Crystal; System; Functional; Density of electronic states g(E) within roughly 0.2 eV on either side of the Fermi level [states/eV per atom]; Electron spin polarization in an energy window around EF [%]; max. atomic spin moment ms [μB]
1T-chromium ditelluride; 2D slab, number of layers: 3; rev-vdW-DF2; 0.553; 55.76; 2.695